Computed values

DyCoSi in Pnma, (100) surface, 3.5 Å film by SevenNet-l3i5 (machine-learned potential) -> surface energy σ 1.41 J m⁻²
NiPdPtCo in P4mm, (110) surface, 7.5 Å thin film by PET-OMat-S (machine-learned potential) -> surface energy σ 1.97 J m⁻²